Simulation summary

| Crystal | System | Theory | Remark | Result |
|---|---|---|---|---|
| wurtzite GaN doped with 25% Lu on the cation sites | fully relaxed, single Ga36Lu12N48 SQS, single domain | hybrid DFT (HSE06) | not checked against measurements | e33 piezoelectric coefficient 1.50 C m⁻²; e31 piezoelectric coefficient -0.54 C m⁻²; e15 piezoelectric coefficient -0.28 C m⁻²; effective piezoelectric stress coefficient e31,f of a clamped film -1.21 C m⁻² |
| Pca2_1 ZrO2:Si with 6.25% Si on the cation sublattice and 3.12% uncompensated O vacancies on the O sublattice | 0 GPa, Zr30Si2O62 quasirandom supercell, single configuration, single domain, 1-axis on the long axis, 3-axis on the polarization vector as defined from cubic fluorite | hybrid DFT (HSE06) | not checked against measurements | e33 piezoelectric coefficient -1.21 C m⁻²; e31 piezoelectric coefficient -1.44 C m⁻²; e32 piezoelectric coefficient -1.12 C m⁻²; e15 piezoelectric coefficient -0.21 C m⁻²; e24 piezoelectric coefficient 0.61 C m⁻² |
| wurtzite AlN with 6.25% Ca on the cation sublattice compensated by V_N on 2.08% of N sites | fully relaxed, single Al45Ca3N47 SQS, single domain | DFT (LDA) | not checked against measurements | e33 piezoelectric coefficient 2.31 C m⁻²; e31 piezoelectric coefficient -0.42 C m⁻²; e15 piezoelectric coefficient -0.38 C m⁻²; effective piezoelectric stress coefficient e31,f of a clamped film -1.22 C m⁻² |
| P-doped wurtzite GaN (4.17% anion substitution) | relaxed lattice, Ga48P2N46 simulation cell, single ferroelectric domain | DFT (r2SCAN) | not checked against measurements | e33 piezoelectric coefficient 0.69 C m⁻²; e31 piezoelectric coefficient -0.36 C m⁻²; e15 piezoelectric coefficient -0.25 C m⁻²; effective piezoelectric stress coefficient e31,f of a clamped film -0.53 C m⁻² |